Simulation summary

Calculations on the (010) surface of HfNbTi2C4 in Cm (4.7 Å film) with GAM (remark: doubtful: it includes the strain energy of another functional's geometry) yield a surface energy of 3.27 J/m².
Calculations on hexagonal tantalum heminitride (11-20) in P-31m (d_slab = 7.9 Å) with r2SCAN yield a mean distance to the nearest neighbour of 2.103 Å, a distance between the film's outermost nuclei of 6.606 Å and a shortest distance between two atoms of 2.072 Å.
With MACE-MPA-0 (machine-learned potential), we obtain for Ta2WGe6 in C222 an energy of formation of -0.12 eV per atom.
Calculations on CsScCdCl6 in P312 with PET-OMat-S (machine-learned potential) (remark: without LO-TO splitting) yield a top optical phonon of 292 cm⁻¹.
With HSE06, we obtain for a neutral Se vacancy (site 4 of 7) in Cd6HgSe7 in R3m (42-atom cell) a calculated widest gap near the Fermi level of 1.144 eV and a calculated gap between filled and empty levels of 1.144 eV.
With r2SCAN, we obtain for Cu2HgGeS2Se2 (110) in Fmm2 (d_slab = 5.6 Å) an electron affinity of 4.63 eV.
With HSEsol, we obtain for a (10-10) film of CdO (about 13 Å thick, with S for the outermost O) a calculated smallest direct gap of 0.156 eV.
With r2SCAN+SOC, we obtain for the point defect Ru(Rh) in Nb2Mn3Rh in P63/mmc (1 out of 6) a density of states within about 0.4 eV of the Fermi level of 1.040 states/eV per atom.
With HSE06, we obtain for the point defect Li(Ga) in chalcopyrite copper gallium ditelluride (1 out of 8) a calculated widest gap near the Fermi level of 1.187 eV and a calculated gap between filled and empty levels of 0.000 eV. Experimentally, CuGaTe2 (I-42d) has a band gap of 1.24 eV (300 K, p-type).
With r2SCAN, we obtain for Ti2Fe3Pt4 (001) in C2/m (d_slab = 23.0 Å) (remark: doubtful) a work function of 4.22 eV.
Calculations on cubic perovskite strontium ferrate(IV) in Pm-3m with PBEsol+DMFT yield a largest lasting moment of a d shell in the paramagnet of 3.705 μB and a largest instantaneous moment of a d shell of 3.871 μB.
With PBEsol, we obtain for rhombohedral holmium oxide fluoride (10-11) (d_slab = 9.7 Å) a mean distance to the nearest neighbour of 2.189 Å, a distance between the film's outermost nuclei of 8.740 Å and a shortest distance between two atoms of 2.116 Å.
Calculations on the point defect Nb(Ta) (4-fold site) in Ta5B2Ge in Fmmm (1 out of 20) with PBEsol yield a substitution energy of -0.02 eV.
Calculations on the point defect Cd(Mg) in Mg2Rh2Al in P4/mbm (1 out of 12) with r2SCAN yield a density of states within about 0.4 eV of the Fermi level of 0.250 states/eV per atom.
Calculations on HfZr3S6 (010) in C2/m (d_slab = 21.3 Å) with r2SCAN yield a density of states within about 0.2 eV of the Fermi level of 0.349 states/eV per atom.
Calculations on the neutral point defect v(Pd) in BaCa3Pd in I4mm (25-atom supercell, referenced to the pure elements) with r2SCAN yield a defect formation energy of 1.61 eV.